{"compound": "CaSeO3", "space_group": "R3c, #161", "method": "r2SCAN+U", "net moment [μB/atom]": 0.00}
{"compound": "Ti2MoMn", "space_group": "Fm-3m", "method": "PBEsol", "net moment [μB/atom]": 0.00}
{"compound": "PdIn2SiSe6", "space_group": "P-1, #2", "method": "r2SCAN+rVV10", "net moment [μB/atom]": 0.00}
{"compound": "(SCl3)(ICl4)", "space_group": "P2_1/c, #14", "method": "rev-vdW-DF2", "net moment [μB/atom]": 0.00}
{"compound": "YHf3N3", "space_group": "P2_1/m, #11", "method": "r²SCAN", "net moment [μB/atom]": 0.00}
{"compound": "Ta3N4", "space_group": "Pnnm, #58", "method": "r²SCAN", "remark": "the magnetic order is undecided", "net moment [μB/atom]": 0.00}
{"compound": "InAlNbSe5", "space_group": "P-1, #2", "method": "r2SCAN+rVV10", "remark": "the magnetic order is undecided", "net moment [μB/atom]": 0.12}
{"compound": "Zr3O2", "space_group": "Cm, #8", "method": "r²SCAN", "net moment [μB/atom]": 0.00}
{"compound": "TbFeSi", "space_group": "I4_1md, #109", "method": "r²SCAN", "remark": "4f moments left out", "net moment [μB/atom]": 0.00, "measured": "TbFeSi (PbFCl type, P4/nmm): saturation moment per atom = 1.37 μB"}
{"compound": "Co2BPSe6", "space_group": "P1, #1", "method": "r2SCAN+rVV10", "net moment [μB/atom]": 0.00}
{"compound": "MgV2Se4", "space_group": "I-4m2", "method": "r2SCAN+rVV10", "net moment [μB/atom]": 0.57}
{"compound": "CaCo3Cu5", "space_group": "Imm2, #44", "method": "r²SCAN", "net moment [μB/atom]": 0.57}
{"compound": "VAs2O4", "space_group": "P4_2/mbc, #135", "method": "r2SCAN+U", "net moment [μB/atom]": 0.00}
{"compound": "NaCa3Ni2Co2N4", "space_group": "Cmm2, #35", "method": "PBEsol", "net moment [μB/atom]": 0.00}
{"compound": "BeCoAlO4", "space_group": "Pnma, #62", "method": "r2SCAN+U", "net moment [μB/atom]": 0.00}
{"compound": "Mg2MoSe3", "space_group": "P1", "method": "r2SCAN+rVV10", "net moment [μB/atom]": 0.00}